vdW-DF3-opt2 run on NbPd3 (P63/mmc) finished: density of states within about 0.4 eV of the Fermi energy = 0.567 states/eV per atom
DFT (LDA) run on Zr₃AlC₂ MAX phase, Hg replacing Al (Hg(Al)), site fraction 1/6 finished: density of states within about 0.4 eV of the Fermi energy = 0.356 states/eV per atom